First-principles data

| Formula | Case | Theory | Remark | Result |
|---|---|---|---|---|
| surface reaction MoO2Cl2(ads) + Zn(ads) → MoO2Cl(ads) + ZnCl(ads) on Mo(110) | - | optB88-vdW//rev-vdW-DF2 | this method puts whole depositions too far uphill | surface reaction energy ΔE, each adsorbate in its own cell 0.19 eV |
| bare Cu(111) | reaction HfCpCl3 → HfCl3* + C5H5* (HfCpCl3 = trichloro(cyclopentadienyl)hafnium), 0.88 nm² cell | rev-vdW-DF2//r2SCAN+rVV10 | not checked against measurements | E(adsorbed products) − E(separated reactants) -0.55 eV |
| splitting of chemisorbed HN(CH3)2 into adsorbed CH3NHCH2 and a hydrogen adatom on Si-terminated CoSi2(111) | - | rev-vdW-DF2 | not checked against measurements | surface reaction energy ΔE, each adsorbate in its own cell 0.40 eV |
| dissociation of adsorbed CHCHCH into CHCHC* and H* on Si-terminated t-WSi2(112) (tetragonal) | - | rev-vdW-DF2 | not checked against measurements | surface reaction energy ΔE, each adsorbate in its own cell -0.54 eV |
| Si(100)-(2×1), with one H on each dimer atom | etch step (*Si)Si(OH)3 + OH(g) → *Si• + Si(OH)4(g) (OH• breaking the last Si-Si back bond; once the site has reacted with 2 H2O), 1.18 nm² cell | HSE06-D3(BJ)//r2SCAN+rVV10 | not checked against measurements | ΔE (separated reactants → separated products) -2.90 eV |
| reaction Ta((CH3)3CNH)(NH)* → Ta((CH3)3CNH)N* + H* on N-terminated ε-TaN(10-11) | - | optB88-vdW//rev-vdW-DF2 | this method puts whole depositions too far uphill | surface reaction energy ΔE, each adsorbate in its own cell -0.69 eV |
| surface reaction MoOCl4(ads) + SiH3(ads) → MoOCl3(ads) + SiH3Cl(ads) on Si-terminated Mo5Si3(110) | - | rev-vdW-DF2 | this method puts whole depositions too far uphill; a bond is so stretched that an adsorbate may be little more than its pieces | surface reaction energy ΔE, each adsorbate in its own cell -0.33 eV |
| TiN(100) (clean surface) | reaction [CH3O]* + Ru(EtCp)2 → EtCp* + [CH3O]Ru(EtCp) (Ru(EtCp)2 = bis(ethylcyclopentadienyl)ruthenium) at a full inhibitor layer of trimethoxy(phenyl)silane (bound by SiPh(OMe)3 → SiC8H11O2* + CH3O*; 1.1 per nm²), 1.78 nm² cell | rev-vdW-DF2//r2SCAN+rVV10 | not checked against measurements | reaction energy between isolated reactants and isolated products 3.51 eV |